With DD-r2SCANH, we obtain for Ir4Bi4Se3S in R3 a theoretical band gap of 1.0 eV.
Calculations on MgZn2STeSe in C2 with RS-DDH yield a theoretical band gap of 2.6 eV.
With HSE, we obtain for Sr2Fe2OSe2F2 in I4/mmm (at 12 GPa) (remark: doubtful) a theoretical band gap of 1.1 eV.
With RS-DDH, we obtain for Ga3PAs2 in No. 156 (+1% uniaxial strain along [0001]) a theoretical band gap of 1.3 eV.